| Crystal | System | Theory | Remark | Average effective coordination number of Si | Average Si bond length [Å] | Average Bader charge of Si [e] | Bond-vector change averaged over bonds far from the dopants [Å] |
|---|---|---|---|---|---|---|---|
| free-standing (101) slab of tetragonal (P42/nmc) ZrO₂ with 6 cation layers | indexed on a 3.6 × 3.6 × 5.2 Å cell, with 2 H2O taken up on each face, doped with 1 Si for Zr per 45 Å² cell, dopants in the middle layers | r2SCAN+rVV10 | not checked against measurements | 4.0 | 1.688 | 3.20 | 0.05 |